Simulation summary

harmonic transition-state theory on rev-vdW-DF2 gives the reaction CCHCHC(O)CHC* → CCHC(O)CHCC* + H* on Mo(110) (remark: this method missed its lab check on barriers) a log₁₀ of the forward rate constant kf (s⁻¹) at 200 °C of 5.5, a log₁₀ of the forward rate constant kf (s⁻¹) at 300 °C of 6.8, a log₁₀ of the forward rate constant kf (s⁻¹) at 400 °C of 7.8 and a common logarithm of the rate constant of the back reaction in s⁻¹ per site, at 300 °C and unit coverages of 4.9.
harmonic transition-state theory on RPBE//rev-vdW-DF2 gives the adsorbate reaction NH* + O* ⟶ OH* + N* on the (10-11) surface of ruthenium a log10 k_fwd (s⁻¹ per site, unit coverages) at 200 °C of -1.1, a log10 k_fwd (s⁻¹ per site, unit coverages) at 300 °C of 1.3, a log10 k_fwd (s⁻¹ per site, unit coverages) at 400 °C of 3.1 and a common logarithm of the rate constant of the back reaction in s⁻¹ per site, at 300 °C and unit coverages of 5.7.